Compound	System	Theory	Remark	Result
amorphous indium gallium zinc oxide with an atomic ratio of In:Ga:Zn = 2:1:3	Zn atom (bonded to 4 O at 1.93 to 2.01 Å), melt-quench model no. 6, without defects	DFT-r2SCAN	such values missed their lab check; a learned potential made the glass	⁶⁷Zn NMR quadrupolar coupling parameter C_Q 16.0 MHz; EFG asymmetry parameter η 0.31
amorphous In-Zn mixed oxide with a molar In-to-Zn ratio of 1:5	Zn atom (bonded to 4 O; to 5 O without the defect; 3.66 Å from the defect) at an O vacancy (charge +2; the missing O was bonded to 2 In and 2 Zn; nearest metals In at 2.2 Å, Zn at 2.2 Å, In at 2.4 Å, Zn at 2.5 Å and Zn at 3.2 Å)	HSE06 on r2SCAN geometries	such values missed their lab check; a learned potential made the glass; the structure isn't a minimum in HSE06	⁶⁷Zn NMR quadrupolar coupling parameter C_Q 22.0 MHz
amorphous Ga-Zn mixed oxide with a molar Ga-to-Zn ratio of 2:1	Zn atom (bonded to 4 O; 3.28 Å from the defect) at interstitial H (charge -1; as H on metal; nearest metals Ga at 1.6 Å, Zn at 2.1 Å, Ga at 2.3 Å, Ga at 2.9 Å and Ga at 3.1 Å)	HSE06 on r2SCAN geometries	such values missed their lab check; a learned potential made the glass; usually not the lowest form at this charge; includes a lasting rearrangement of the glass	⁶⁷Zn NMR quadrupolar coupling parameter C_Q 30.0 MHz
amorphous Ga-Zn oxide (Ga:Zn = 1:5)	Zn atom (bonded to 4 O; 3.74 Å from the defect) at an O vacancy (charge 0; the missing O was bonded to 1 Ga and 3 Zn; nearest metals Zn at 1.5 Å, Zn at 1.6 Å, Zn at 1.6 Å, Ga at 2.6 Å and Zn at 3.2 Å)	HSE06 on r2SCAN geometries	such values missed their lab check; a learned potential made the glass	⁶⁷Zn NMR quadrupolar coupling parameter C_Q -31.2 MHz
amorphous indium gallium zinc oxide with an atomic ratio of In:Ga:Zn = 1:2:1	Zn atom (bonded to 4 O; 3.96 Å from the defect) at an O vacancy holding two H (charge 0; as two H on metals; the missing O was bonded to 2 Ga and 1 Zn; nearest metals Zn at 1.7 Å, Ga at 1.9 Å, Ga at 2.1 Å, Ga at 3.1 Å and Zn at 3.3 Å)	LAK on r2SCAN geometries	such values missed their lab check; a learned potential made the glass	⁶⁷Zn NMR quadrupolar coupling parameter C_Q 32.6 MHz
amorphous In-Zn mixed oxide with a molar In-to-Zn ratio of 2:1	Zn atom (bonded to 4 O; 3.88 Å from the defect) at interstitial H (charge -1; as a hydroxyl; nearest metals In at 2.4 Å, In at 2.7 Å, In at 2.7 Å, In at 3.3 Å and In at 3.4 Å)	DFT-r2SCAN	such values missed their lab check; a learned potential made the glass; it may ionize in a larger cell; metals trap two of the electrons, and in HSE06 such forms are almost never as stable as charge +1	⁶⁷Zn NMR quadrupolar coupling parameter C_Q 18.7 MHz; EFG asymmetry parameter η 0.77
amorphous Ga-Zn mixed oxide with a molar Ga-to-Zn ratio of 1:1	Zn atom (bonded to 4 O; 3.26 Å from the defect) at an O vacancy (charge 0; the missing O was bonded to 2 Ga and 1 Zn; nearest metals Ga at 1.5 Å, Ga at 1.6 Å, Zn at 2.3 Å, Zn at 3.3 Å and Ga at 3.6 Å)	HSE06 on r2SCAN geometries	such values missed their lab check; a learned potential made the glass	⁶⁷Zn NMR quadrupolar coupling parameter C_Q 18.5 MHz
amorphous Ga-Zn mixed oxide with a molar Ga-to-Zn ratio of 1:2	Zn atom (bonded to 3 O and 1 H; to 4 O without the defect; 1.62 Å from the defect) at interstitial H (charge -1; as H on metal; nearest metals Zn at 1.6 Å, Zn at 1.6 Å, Ga at 3.0 Å, Zn at 3.5 Å and Zn at 3.6 Å)	LAK on r2SCAN geometries	such values missed their lab check; a learned potential made the glass; usually not the lowest form at this charge; includes a lasting rearrangement of the glass	⁶⁷Zn NMR quadrupolar coupling parameter C_Q 34.3 MHz
amorphous InGaZnO4 generated with a cooling rate of 3 K/ps	Zn atom (bonded to 4 O; 2.48 Å from the defect) at interstitial H (charge -1; as a hydroxyl; nearest metals Ga at 2.3 Å, Zn at 2.4 Å, Zn at 2.5 Å, Zn at 2.6 Å and In at 2.6 Å)	LAK on r2SCAN geometries	such values missed their lab check; a learned potential made the glass; it may ionize in a larger cell; metals trap two of the electrons, and in HSE06 such forms are almost never as stable as charge +1	⁶⁷Zn NMR quadrupolar coupling parameter C_Q -26.8 MHz
amorphous In-Zn mixed oxide with a molar In-to-Zn ratio of 1:2	Zn atom (bonded to 4 O and 1 H; to 5 O without the defect; 1.97 Å from the defect) at an O vacancy holding one H (charge +1; as H on metal; the missing O was bonded to 1 In and 3 Zn; nearest metals Zn at 1.7 Å, In at 1.9 Å, Zn at 2.2 Å, Zn at 2.7 Å and In at 3.3 Å)	DFT-r2SCAN	such values missed their lab check; a learned potential made the glass; the sign means little, as η is near 1	⁶⁷Zn NMR quadrupolar coupling parameter C_Q 12.8 MHz; EFG asymmetry parameter η 0.95
amorphous In-Zn oxide (In:Zn = 1:3)	Zn atom (bonded to 4 O; to 5 O without the defect; 3.93 Å from the defect) at an O vacancy with one H 4.1 Å away (charge -1; as H on metal; the missing O was bonded to 1 In and 3 Zn; the metals nearest to the vacant site are In at 1.4 Å, Zn at 1.8 Å, Zn at 2.1 Å, Zn at 2.7 Å and Zn at 3.3 Å)	HSE06 on r2SCAN geometries	such values missed their lab check; a learned potential made the glass; it may ionize in a larger cell; metals trap two of the electrons, and in HSE06 such forms are almost never as stable as charge +1; the sign means little, as η is near 1	⁶⁷Zn NMR quadrupolar coupling parameter C_Q -17.8 MHz
amorphous indium gallium zinc oxide with an atomic ratio of In:Ga:Zn = 1:4:1	Zn atom (bonded to 4 O; 3.67 Å from the defect) at an O vacancy (charge +2; the missing O was bonded to 2 In and 1 Ga; nearest metals In at 2.3 Å, Ga at 2.7 Å, In at 2.8 Å, Ga at 3.1 Å and Ga at 3.3 Å)	HSE06 on r2SCAN geometries	such values missed their lab check; a learned potential made the glass	⁶⁷Zn NMR quadrupolar coupling parameter C_Q 28.2 MHz
amorphous indium gallium zinc oxide with an atomic ratio of In:Ga:Zn = 3:1:1	Zn atom (bonded to 4 O; 3.61 Å from the defect) (the higher in coupling of 2 such) at an O vacancy holding two H (charge +2; as one H on metal and a hydroxyl; the missing O was bonded to 3 In and 1 Zn; nearest metals In at 2.1 Å, In at 2.2 Å, Zn at 2.7 Å, In at 2.7 Å and Zn at 2.9 Å)	DFT-r2SCAN	such values missed their lab check; a learned potential made the glass	⁶⁷Zn NMR quadrupolar coupling parameter C_Q 14.0 MHz; EFG asymmetry parameter η 0.81
amorphous indium gallium zinc oxide with an atomic ratio of In:Ga:Zn = 1:1:4	Zn atom (bonded to 4 O; 2.48 Å from the defect) (the lower in coupling of 2 such) at interstitial H (charge -1; as a hydroxyl; nearest metals Zn at 2.5 Å, Zn at 2.5 Å, Zn at 2.5 Å, Zn at 2.8 Å and Ga at 3.2 Å)	LAK on r2SCAN geometries	such values missed their lab check; a learned potential made the glass; it may ionize in a larger cell; metals trap two of the electrons, and in HSE06 such forms are almost never as stable as charge +1	⁶⁷Zn NMR quadrupolar coupling parameter C_Q -16.3 MHz
amorphous Ga-Zn mixed oxide with a molar Ga-to-Zn ratio of 5:1	Zn atom (bonded to 4 O; 3.10 Å from the defect) at an O vacancy with two H 2.7 and 4.2 Å away (charge +2; as one H on metal and a hydroxyl; the missing O was bonded to 3 Ga; the metals nearest to the vacant site are Ga at 2.0 Å, Ga at 2.1 Å, Ga at 2.4 Å, Ga at 2.8 Å and Ga at 3.4 Å)	HSE06 on r2SCAN geometries	such values missed their lab check; a learned potential made the glass	⁶⁷Zn NMR quadrupolar coupling parameter C_Q -12.5 MHz
amorphous In-Zn mixed oxide with a molar In-to-Zn ratio of 1:1	Zn atom (bonded to 4 O at 1.84 to 2.06 Å), melt-quench model no. 5, without defects	DFT-r2SCAN	such values missed their lab check; a learned potential made the glass	⁶⁷Zn NMR quadrupolar coupling parameter C_Q -27.6 MHz; EFG asymmetry parameter η 0.44
amorphous In-Ga-Zn oxide (In:Ga:Zn = 3:1:2)	Zn atom (bonded to 4 O; 3.74 Å from the defect) at an O vacancy holding two H (charge 0; as two H on metals; the missing O was bonded to 2 In, 1 Ga and 1 Zn; nearest metals In at 2.0 Å, In at 2.2 Å, Ga at 2.3 Å, Zn at 2.8 Å and Ga at 3.3 Å)	DFT-r2SCAN	such values missed their lab check; a learned potential made the glass; includes a lasting rearrangement of the glass	⁶⁷Zn NMR quadrupolar coupling parameter C_Q 22.8 MHz; EFG asymmetry parameter η 0.32
amorphous In-Ga-Zn oxide (In:Ga:Zn = 2:1:2)	Zn atom (bonded to 4 O at 1.99 to 2.09 Å), defect-free, quenched sample 5	DFT-r2SCAN	such values missed their lab check; a learned potential made the glass	⁶⁷Zn NMR quadrupolar coupling parameter C_Q -10.4 MHz; EFG asymmetry parameter η 0.38
amorphous In-Ga-Zn oxide (In:Ga:Zn = 1:3:6)	Zn atom (bonded to 4 O; 3.42 Å from the defect) (the higher in coupling of 2 such) at an O vacancy with one H 2.5 Å away (charge -1; as H on metal; the missing O was bonded to 1 Ga and 2 Zn; the metals nearest to the vacant site are Zn at 1.3 Å, Ga at 1.7 Å, Ga at 2.8 Å, Zn at 2.9 Å and Zn at 3.4 Å)	HSE06 on r2SCAN geometries	such values missed their lab check; a learned potential made the glass; metals trap two of the electrons, and in HSE06 such forms are almost never as stable as charge +1	⁶⁷Zn NMR quadrupolar coupling parameter C_Q 21.4 MHz
amorphous indium gallium zinc oxide with an atomic ratio of In:Ga:Zn = 1:3:2	Zn atom (bonded to 4 O at 1.98 to 2.18 Å), melt-quench model no. 8, without defects	HSE06 on r2SCAN geometries	such values missed their lab check; a learned potential made the glass	⁶⁷Zn NMR quadrupolar coupling parameter C_Q -14.7 MHz
amorphous indium gallium zinc oxide with an atomic ratio of In:Ga:Zn = 5:1:6	Zn atom (bonded to 4 O at 1.97 to 2.03 Å), melt-quench model no. 6, without defects	DFT-r2SCAN	such values missed their lab check; a learned potential made the glass	⁶⁷Zn NMR quadrupolar coupling parameter C_Q -8.2 MHz; EFG asymmetry parameter η 0.20
amorphous indium gallium zinc oxide with an atomic ratio of In:Ga:Zn = 2:3:1	Zn atom (bonded to 4 O; 3.49 Å from the defect) at interstitial H (charge -1; as a hydroxyl; nearest metals Ga at 2.5 Å, In at 2.7 Å, Ga at 2.9 Å, In at 2.9 Å and Ga at 3.1 Å)	HSE06 on r2SCAN geometries	such values missed their lab check; a learned potential made the glass; metals trap two of the electrons, and in HSE06 such forms are almost never as stable as charge +1	⁶⁷Zn NMR quadrupolar coupling parameter C_Q 22.8 MHz
amorphous In-Zn mixed oxide with a molar In-to-Zn ratio of 5:1	Zn atom (bonded to 4 O; 2.29 Å from the defect) at an O vacancy (charge +2; the missing O was bonded to 1 In and 2 Zn; nearest metals In at 2.2 Å, Zn at 2.3 Å, Zn at 2.5 Å, In at 3.2 Å and In at 3.7 Å)	DFT-r2SCAN	such values missed their lab check; a learned potential made the glass	⁶⁷Zn NMR quadrupolar coupling parameter C_Q 39.2 MHz; EFG asymmetry parameter η 0.48